Crystal  Symmetry  System  Functional  Result  measured
Bi2FeGaO6  Pc  -  r2SCAN+U  theoretical band gap with spin-orbit coupling 2.60 eV  -
LiNbO3-type ZnSnO3  R3c  temperature: 300, bands: hse06, carriers: electrons, doping: 19  derived from HSE06 and from r2SCAN's bands fitted to HSE06's (with spin-orbit coupling)  theoretical band gap with spin-orbit coupling 3.14 eV  band gap = 3.4 eV
Cs8TlPb6BiO12  P1  -  HSE  theoretical band gap with spin-orbit coupling 1.69 eV; density 6.18 g/cm³; energy above competing phases 10 meV/atom  -
Mg2Ga2(CN2)5  P-1  -  r2SCANh  theoretical band gap with spin-orbit coupling 3.99 eV; energy above competing phases 147 meV/atom  -